{"formula": "Be3Zn2S5", "sg": "R3m, rhombohedral", "xc": "r²SCAN+D3(BJ)-ATM", "theoretical band gap [eV]": 3.04}
{"formula": "ZnAl2O4 spinel", "sg": "Fd-3m", "case": "-1% biaxial strain in the (001) plane", "xc": "DD-PBE0", "theoretical band gap [eV]": 7.22}
{"formula": "montroydite (HgO)", "sg": "Pnma", "xc": "PBEsol0", "theoretical band gap [eV]": 2.88, "measured": "band gap = 1.9 eV (montroydite)"}
{"formula": "zinc-blende HgSe", "xc": "N12-SX", "theoretical band gap [eV]": 0.00, "measured": "band gap = 0.0 eV (zero-gap material)"}